TlNdS2 (R-3m), at 300 K by r2SCAN+rVV10 -> a-axis phonon thermal conductivity κ_ph 2.3 W/mK, lattice thermal conductivity κ_l in the b direction 2.3 W/mK, κ_lat (c axis) 1.4 W/mK
Nd3Si2O8Cl (Pnma), at 300 K by r2SCAN -> lattice contribution to the thermal conductivity 4.1 W/mK, isotope-pure lattice thermal conductivity (LTC) 4.2 W/mK, lattice thermal conductivity at a crystallite size of 100 nm 2.8 W/mK, thermal diffusivity of the lattice 2.0 mm²/s, C_V per unit volume 2.07 MJ/(m³ K), mode-heat-capacity-weighted average anharmonic linewidth as a percentage of frequency 1.5